{"compound": "TlHgPr", "space_group": "P-62m", "system": "(11-21) facet", "method": "r2SCAN meta-GGA", "ΔE_ads of undissociated CH4 at the r²SCAN level [eV]": -0.24}
{"compound": "Cs2MnTe2", "space_group": "Ibam", "system": "(010) surface", "method": "r2SCAN meta-GGA", "ΔE_ads of undissociated CH4 at the r²SCAN level [eV]": -0.07}
{"compound": "Hf3MgN4", "space_group": "I4/mmm", "system": "(100) facet", "method": "r2SCAN meta-GGA", "ΔE_ads of undissociated CH4 at the r²SCAN level [eV]": -0.12}
{"compound": "LaScCu4", "space_group": "P6/mmm", "system": "(10-12) surface", "method": "r2SCAN meta-GGA", "ΔE_ads of undissociated CH4 at the r²SCAN level [eV]": -0.17}
{"compound": "AlNi5Sc12", "space_group": "Immm", "system": "(110) facet", "method": "r2SCAN meta-GGA", "ΔE_ads of undissociated CH4 at the r²SCAN level [eV]": -0.24}
{"compound": "Zr3SrN4", "space_group": "I4/mmm", "system": "(100) facet", "method": "r2SCAN meta-GGA", "ΔE_ads of undissociated CH4 at the r²SCAN level [eV]": -0.12}
{"compound": "Pd3Zr3Sb4", "space_group": "I-43d", "system": "(110) facet", "method": "r2SCAN meta-GGA", "ΔE_ads of undissociated CH4 at the r²SCAN level [eV]": -0.23}
{"compound": "Cd2Ge2As3P", "space_group": "C2", "system": "(101) facet", "method": "r2SCAN meta-GGA", "ΔE_ads of undissociated CH4 at the r²SCAN level [eV]": -0.09}
{"compound": "GaCsTe2", "space_group": "C2/c", "system": "(010) facet", "method": "r2SCAN meta-GGA", "ΔE_ads of undissociated CH4 at the r²SCAN level [eV]": -0.08}
{"compound": "ScO", "space_group": "Pmmn", "system": "(031) facet", "method": "r2SCAN meta-GGA", "ΔE_ads of undissociated CH4 at the r²SCAN level [eV]": -0.13}
{"compound": "pyrochlore Ir2Bi2O7", "system": "(111) facet", "method": "r2SCAN meta-GGA", "ΔE_ads of undissociated CH4 at the r²SCAN level [eV]": -0.29}
{"compound": "Yb2Si2O7", "space_group": "C2/m", "system": "(110) facet", "method": "r2SCAN meta-GGA", "ΔE_ads of undissociated CH4 at the r²SCAN level [eV]": -0.22}
{"compound": "Sn2CdMgAs4", "space_group": "I-4", "system": "(100) facet", "method": "r2SCAN meta-GGA", "ΔE_ads of undissociated CH4 at the r²SCAN level [eV]": -0.13}
{"compound": "chalcopyrite GaLiTe2", "system": "(110) facet", "method": "r2SCAN meta-GGA", "ΔE_ads of undissociated CH4 at the r²SCAN level [eV]": -0.12}
{"compound": "WC-type MoN", "system": "(10-11) facet", "method": "r2SCAN meta-GGA", "ΔE_ads of undissociated CH4 at the r²SCAN level [eV]": -0.22}
{"compound": "Mg24Y5", "space_group": "I-43m", "system": "(110) facet", "method": "r2SCAN meta-GGA", "ΔE_ads of undissociated CH4 at the r²SCAN level [eV]": -0.23}
{"compound": "Rh3Ni3MgP4", "space_group": "P-6m2", "system": "(0001) facet", "method": "r2SCAN meta-GGA", "ΔE_ads of undissociated CH4 at the r²SCAN level [eV]": -0.18}
{"compound": "Pt3Sc2Si5", "space_group": "Ibam", "system": "(101) facet", "method": "r2SCAN meta-GGA", "ΔE_ads of undissociated CH4 at the r²SCAN level [eV]": -0.14}
{"compound": "ZnPtY", "space_group": "Pnma", "system": "(210) facet", "method": "r2SCAN meta-GGA", "ΔE_ads of undissociated CH4 at the r²SCAN level [eV]": -0.25}
{"compound": "AgNi6Y12", "space_group": "Im-3", "system": "(110) facet", "method": "r2SCAN meta-GGA", "ΔE_ads of undissociated CH4 at the r²SCAN level [eV]": -0.19}
{"compound": "OsY2", "space_group": "Pnma", "system": "(001) facet", "method": "r2SCAN meta-GGA", "ΔE_ads of undissociated CH4 at the r²SCAN level [eV]": -0.15}
{"compound": "Mo6AgS8 Chevrel phase", "system": "(10-11) facet", "method": "r2SCAN meta-GGA", "ΔE_ads of undissociated CH4 at the r²SCAN level [eV]": -0.25}
{"compound": "Co2Sc3Si3", "space_group": "Cmcm", "system": "(010) facet", "method": "r2SCAN meta-GGA", "ΔE_ads of undissociated CH4 at the r²SCAN level [eV]": -0.21}
{"compound": "PtGe4", "space_group": "Ccce", "system": "(010) surface", "method": "r2SCAN meta-GGA", "ΔE_ads of undissociated CH4 at the r²SCAN level [eV]": -0.13}
{"compound": "Ga4CdSb4Se", "space_group": "R3m", "system": "(11-20) facet", "method": "r2SCAN meta-GGA", "ΔE_ads of undissociated CH4 at the r²SCAN level [eV]": -0.09}
{"compound": "Ti5V", "space_group": "Amm2", "system": "(010) surface", "method": "r2SCAN meta-GGA", "ΔE_ads of undissociated CH4 at the r²SCAN level [eV]": -0.09}
{"compound": "TiHfC2", "space_group": "R-3m", "system": "(10-14) facet", "method": "r2SCAN meta-GGA", "ΔE_ads of undissociated CH4 at the r²SCAN level [eV]": -0.13}
{"compound": "Bi2AuPd5", "space_group": "Pmma", "system": "(001) facet", "method": "r2SCAN meta-GGA", "ΔE_ads of undissociated CH4 at the r²SCAN level [eV]": -0.10}
{"compound": "GaKSb4", "space_group": "Pnma", "system": "(101) facet", "method": "r2SCAN meta-GGA", "ΔE_ads of undissociated CH4 at the r²SCAN level [eV]": -0.15}
{"compound": "Nb3In", "space_group": "Pm-3n", "system": "(211) surface", "method": "r2SCAN meta-GGA", "ΔE_ads of undissociated CH4 at the r²SCAN level [eV]": -0.31}
{"compound": "Al2Os2GdB", "space_group": "P4/mmm", "system": "(001) facet", "method": "r2SCAN meta-GGA", "ΔE_ads of undissociated CH4 at the r²SCAN level [eV]": -0.22}
{"compound": "HfPtZn2", "space_group": "Cmcm", "system": "(010) surface", "method": "r2SCAN meta-GGA", "ΔE_ads of undissociated CH4 at the r²SCAN level [eV]": -0.06}